Computed values

Pd5TlP (space group P4/mmm) (crystal structure from r2SCAN) was studied in r2SCAN + Boltzmann transport with a constant mean free path (remark: this method missed its lab check; the mean Hall coefficient's sign depends on the scattering that is assumed; the bands' parts of the mean Hall coefficient nearly cancel, so unequal scattering could change even its sign), where its ordinary weak-field Hall coefficient at 295 K (negative if electron-like) (field along a) equals -3.64 ×10⁻¹⁰ m³/C, its ordinary weak-field Hall coefficient at 295 K (negative if electron-like) (field along c) equals 6.03 ×10⁻¹⁰ m³/C and its ordinary weak-field Hall coefficient at 295 K (negative if electron-like) (averaged over directions) equals -0.417 ×10⁻¹⁰ m³/C. Within RPBE//rev-vdW-DF2, the decomposition of surface-bound CH2NH to surface-bound CHNH and hydrogen adatom on Mo(111) (remark: not checked against measurements) is found to have a reaction energy (each species adsorbed separately) of 0.17 eV. Within LDA on r2SCAN geometries, glide by [001] on the (110) slip plane of CuBe (space group Pm-3m) (remark: not checked against measurements) is found to have a unstable stacking fault energy (relaxed only along the normal) of 1279 mJ/m². Ag on Al's site in wurtzite AlN (space group P63mc) (charge -2, no free-carrier scattering, 1e20 defects/cm³, averaged over directions) was studied in PBEsol (partly with r2SCAN force constants) + T-matrix and Boltzmann transport (remark: the same calculation in r2SCAN missed its lab check on dopants that give free carriers; the defect's scattering is probably a little low; from a small supercell, whose images affect the defect strongly), where its lattice thermal conductivity at 300 K (free paths limited by boundaries to 20 nm) equals 26.2 W/(m K), its lattice thermal conductivity at 300 K (free paths limited by boundaries to 100 nm) equals 51.9 W/(m K) and its lattice thermal conductivity at 300 K (free paths limited by boundaries to 1000 nm) equals 77.8 W/(m K).